Computed values

crystal  space group  case  functional  result
monoclinic Ru<sub>2</sub>PN<sub>3</sub>  Pm  -  OFR2  electronic DOS in a window of about ±0.4 eV centered on the Fermi energy 0.374 states/eV per atom; E<sub>mix</sub> (ref. RuN<sub>2</sub> and RuP<sub>2</sub>, both Pnnm) 112.5 meV/atom
tetragonal Ba<sub>8</sub>LaYO<sub>10</sub>  P4  -  SOGGA  electronic DOS in a window of about ±0.4 eV centered on the Fermi energy 0.218 states/eV per atom
monoclinic Fe<sub>11</sub>Si  C2/m  Os<sub>Fe</sub> center (site 1 of 5), on 1 of 33 sublattice sites  PBEsol  electronic DOS in a window of about ±0.4 eV centered on the Fermi energy 0.914 states/eV per atom; spin polarisation near the Fermi level 20.76 %; net magnetic moment of the simulation cell (spin only) 64.47 Bohr magnetons; maximum atom-resolved spin moment 2.391 Bohr magnetons
tetragonal Zr<sub>3</sub>Co<sub>2</sub>Au  P4/mmm  -  N12  electronic DOS in a window of about ±0.4 eV centered on the Fermi energy 1.118 states/eV per atom; spin polarisation near the Fermi level -0.44 %; maximum atom-resolved spin moment 0.059 Bohr magnetons
cubic CaMn<sub>3</sub>V<sub>4</sub>O<sub>12</sub>  Im-3  -  r2SCAN+rVV10  electronic DOS in a window of about ±0.4 eV centered on the Fermi energy 0.343 states/eV per atom; spin polarisation near the Fermi level 99.94 %; maximum atom-resolved spin moment 3.729 Bohr magnetons
trigonal Ti<sub>3</sub>AlCN  P-3m1  v<sub>N</sub><sup>0</sup> center, calculated in a cell of 48 atoms  LDA  electronic DOS in a window of about ±0.4 eV centered on the Fermi energy 0.442 states/eV per atom
hexagonal Hf<sub>2</sub>MoN<sub>3</sub>  P-6m2  O<sub>N</sub> center (site 3 of 3), on 1 of 24 sublattice sites  MVS  electronic DOS in a window of about ±0.4 eV centered on the Fermi energy 0.504 states/eV per atom
tetragonal USb<sub>2</sub>  P4/nmm  U<sub>i</sub><sup>0</sup> center, calculated in a cell of 24 atoms  BEEF-vdW  electronic DOS in a window of about ±0.4 eV centered on the Fermi energy 1.767 states/eV per atom; spin polarisation near the Fermi level 32.30 %; net magnetic moment of the simulation cell (spin only) 5.024 Bohr magnetons; maximum atom-resolved spin moment 2.084 Bohr magnetons